{"compound": "Pt3ZrTeSe7", "space_group": "No. 156", "system": "neutral point defect Zr_i, 36-atom cell", "method": "N12", "density of states within about 0.4 eV of the Fermi level [states/eV per atom]": 0.391}